Simulation summary

aminated (001) surface of monoclinic HfO₂ with bridging NH₂ and OH densities of 3.8 and 3.8 nm⁻², respectively, reaction [C6H6N]* + MoO2Cl2 → Cl* + [C6H6N]MoO2Cl at a full inhibitor layer of aniline (bound by aniline + NH2* → C6H6N* + NH3; 3.8 per nm²), less one molecule per cell,, 1.06 nm² of surface per supercell
functional: rev-vdW-DF2//r2SCAN+rVV10
remark: not checked against measurements; the slab has a lower form
reaction energy between isolated reactants and isolated products: 0.43 eV

bare TiN(100), reaction [C2H5S]* + Ru(EtCp)2 → EtCp* + [C2H5S]Ru(EtCp) (Ru(EtCp)2 = bis(ethylcyclopentadienyl)ruthenium) at a full inhibitor layer of diethyl sulfide (bound by Et2S → C2H5S* + C2H5*; 2.2 per nm²), less one molecule per cell,, 1.78 nm² cell
functional: r2SCAN+rVV10
remark: not checked against measurements
reaction energy between isolated reactants and isolated products: 2.38 eV

α-cristobalite SiO₂(101) at a coverage of 4.9 Cl nm⁻², reaction MoOCl4 → MoOCl4(Cl)* (in which the surface's Si-Cl bond parts, with what it took from the surface in brackets), 1.63 nm² of surface per supercell
functional: r2SCAN+rVV10
remark: not checked against measurements
reaction energy with the products still adsorbed, referenced to the separated reactants: -0.19 eV